ordered InAs0.875P0.125 (F-43m), electron transport / HSE06 + SOC / S at carrier concentration 1e+18 cm⁻³ and T = 300 K: -105 μV K⁻¹ / S at carrier concentration 1e+19 cm⁻³ and T = 300 K: -35 μV K⁻¹